formula  space group  case  theory  result
cubic SrF2  Fm-3m, #225  (111)-oriented surface, t_film = 13.2 Å  HSE06@PBE  E_vac − E_CBM 1.06 eV
WMoSe2Te2  P3m1  Br substituting for Se (next to 3 W), 1 in 8  PET-OMAD-S+D3(BJ) (machine-learned potential)  substitution energy 0.68 eV
ordered Ba0.5Sr0.5Zr0.5Ti0.5O3  F-43m, #216  -  PBE+U  volume 13.7 Å^3/atom
RuCoNi  P3m1  -  DFT (PBEsol)  total magnetic moment per atom 0.63 μB per atom